Simulation summary

clean (110) facet of Mo, bis(ethylbenzene)molybdenum adsorbed on a full inhibitor layer of (dimethylamino)trimethylsilane (bound by SiMe3(NMe2) → SiC5H14N* + ½ H2; 2.0 per nm²), lateral cell area: 1.54 nm²
functional: optB88-vdW//r2SCAN+rVV10
remark: not checked against measurements; a structure isn't fully relaxed
molecular adsorption energy (negative if bound): -0.94 eV

LaF3(0001), reaction La(CO)* + 3 F* → La vacancy + LaF3(CO)(g) at a top La atom (originally bonded to 9 F), 1.33 nm² cell
functional: rev-vdW-DF2//r2SCAN+rVV10
remark: not checked against measurements
desorption energy of the etch product: 5.32 eV